Q: What does DFT-PBEsol give for Se substituting for Te (next to 3 Ca and 3 Y) in CaY2Te3 (P-3m1) (1 in 27)?
A: The density of states N(E) averaged over approximately EF ± 0.4 eV is 0.401 states/eV per atom.

Q: What does DFT-PBEsol give for C6Hf5Ti (P-3m1, #164)?
A: The density of states N(E) averaged over approximately EF ± 0.4 eV is 0.155 states/eV per atom.

Task: estimate the rVV10 result for Ca2Mg6Y (P6/mmm, #191).
Answer: density of states N(E) averaged over approximately EF ± 0.4 eV 0.846 states/eV per atom

Q: What does DFT (r2SCAN) give for a neutral Pd vacancy (next to 3 Ca and 6 In) in CaPdIn (P31m) (27-atom cell)?
A: The density of states N(E) averaged over approximately EF ± 0.4 eV is 0.465 states/eV per atom.

Task: estimate the AM05 result for Ti-site Hf (HfTi) in Co3Ti2Y (P4/mmm, #123) (1-in-8 replacement).
Answer: density of states N(E) averaged over approximately EF ± 0.4 eV 1.043 states/eV per atom, spin polarisation near the Fermi level -2.02 %, net spin magnetisation per cell 1.908 μ_B and largest local spin magnetic moment μ_spin 0.335 μ_B

Task: estimate the DFT (r2SCAN) result for Te-site I (ITe) in GaSiTe4 (I-4, #82) (1-in-20 replacement).
Answer: density of states N(E) averaged over approximately EF ± 0.4 eV 0.597 states/eV per atom

Q: What does DFT (LDA) give for NiPd2Zn3 (P4/mmm, #123)?
A: The density of states N(E) averaged over approximately EF ± 0.4 eV is 0.302 states/eV per atom.

Q: What does rSCAN give for RuSeTeZr6 (P-6, #174)?
A: The density of states N(E) averaged over approximately EF ± 0.4 eV is 0.750 states/eV per atom.